## O vacancy near the interface of a-Al₂O₃ on In₂O₃(001) in the bixbyite (Ia-3) structure, d = 3.1 Å from interface 2 into a-Al₂O₃, local coordination 3 × Al
HISS results
remark: one site in one model; shallow levels aren't counted; a lower structure may be missing
thermodynamically stable charge state for all Fermi levels in the gap of bixbyite In₂O₃: 2 e